Calculated properties

With HSE06@PBE, we obtain for a 2D form of Se2 Sn1 Zn1 (under an in-plane biaxial strain of +1.2%) (remark: doubtful) an electron affinity of 4.04 eV.
Calculations on a 2D form of S2 Sn1 (under an in-plane biaxial strain of +1.2%) with HSE06@PBE yield an electron affinity of 5.00 eV.
With DFT (PBEsol), we obtain for a 2D form of Ga1 Ge1 Sb1 Te4 (remark: doubtful) an electron affinity of 4.66 eV.
With DFT-LDA, we obtain for a 2D form of Bi1 Ge1 Sc1 Te4 (remark: doubtful) an electron affinity of 5.08 eV.
Calculations on a sheet of GeSSe (on the lattice of SnSSe) with r2SCAN meta-GGA (remark: doubtful) yield an electron affinity of 6.24 eV.
With DFT-LDA, we obtain for a sheet of Sn2SeTe (+2% biaxial strain in its plane) an electron affinity of 3.81 eV.
With HSE06@PBE, we obtain for a sheet of GeSb2Te4 (-1% uniaxial strain along a shortest lattice vector) (remark: doubtful) an electron affinity of 4.43 eV.
Calculations on a sheet of InF with HSEsol yield an electron affinity of 2.84 eV.
Calculations on a sheet of FeCl3 with HSEsol (remark: not the ground state; doubtful: this k-mesh is coarse for a metal) yield an electron affinity of 5.92 eV.
Calculations on a 2D form of Bi1 Sb3 Se1 Te5 (in-plane uniaxial ε = +1%, ⊥ shortest lattice translation) with HSE06@PBE (remark: doubtful) yield an electron affinity of 4.20 eV.
Calculations on a 2D form of Mo1 S4 Sn1 (under an in-plane biaxial strain of +3.2%) with DFT (PBEsol) yield an electron affinity of 5.89 eV.
With rev-vdW-DF2, we obtain for a sheet of AlSe (-1% biaxial strain in its plane) an electron affinity of 4.03 eV.
Calculations on a 2D form of Cl3 In1 with HLE17 yield an electron affinity of 5.60 eV.
With r2SCAN meta-GGA, we obtain for a 2D form of Bi1 Sb1 Se1 Te2 (remark: doubtful) an electron affinity of 4.78 eV.
With DFT (PBEsol), we obtain for a 2D form of S1 Sb4 Se1 Te4 (+2% uniaxial strain along the shortest lattice vector, other dimensions fixed) (remark: doubtful) an electron affinity of 4.26 eV.
Calculations on a sheet of LaI3 with PBEsol+U yield an electron affinity of 3.84 eV.